{"formula": "Co at the Σ3 (111)[1-10] symmetric tilt grain boundary of bcc W", "case": "one solute atom per 0.70 nm²", "xc": "GGA-PBEsol", "remark": "the same calculation in r2SCAN missed its lab check", "segregation energy at the most stable site, relative to a substitutional site in bulk W (negative = favorable segregation) [eV]": -1.93}